Task: estimate the hybrid DFT (HSE06) result for CdSr2RhO5 (Immm) (-2.25% biaxial strain in the (001) plane, other dimensions held) (remark: doubtful: the k-mesh, or the interpolation on it, may be too coarse).
Answer: DOS within ~0.2 eV of E_F 0.083 states/eV per atom

Task: estimate the r2SCAN+D3(BJ) result for Sb3AsS3 (R-3m, rhombohedral).
Answer: cell length a 3.918 Å, c 78.96 Å, density 5.091 g/cm³, avg. NN distance r_NN 2.700 Å, shortest bond length from Sb to its first coordination sphere 2.658 Å and first-shell Sb bond distance (max.) 2.888 Å